1. Sc₄RuCu₂Ga(101̄0) slab [R3̄m], film thickness 6.6 Å: BEEF-vdW density of states within about 0.2 eV of the Fermi energy 0.777 states/eV per atom
2. VWSn(101) slab [I4/mmm], film thickness 9.4 Å: GGA-PBEsol density of states within about 0.2 eV of the Fermi energy 0.954 states/eV per atom
3. ZrTi₂Mn [P4/mmm]: HSE density of states within about 0.2 eV of the Fermi energy 0.758 states/eV per atom, average Fermi velocity 3.145 10⁵ m/s
4. RuNiCu₂(112̄0) slab [R3m], film thickness 3.9 Å: HSE (remark: doubtful: the cells may be in different spin or electronic states, so their differences needn't come from the stated change) density of states within about 0.2 eV of the Fermi energy 0.266 states/eV per atom
5. PtPd₃Bi₈(0001) slab [R3̄], film thickness 11.7 Å: GGA-PBEsol density of states within about 0.2 eV of the Fermi energy 0.467 states/eV per atom
6. Rh₃Sn₄(100) slab [C2/m], film thickness 18.8 Å: HSE density of states within about 0.2 eV of the Fermi energy 0.350 states/eV per atom
7. Sr₂Cu [C2/m]: r²SCAN+D3(BJ)-ATM density of states within about 0.2 eV of the Fermi energy 0.746 states/eV per atom
8. TiCrN [P4/nmm]: r²SCAN density of states within about 0.2 eV of the Fermi energy 0.587 states/eV per atom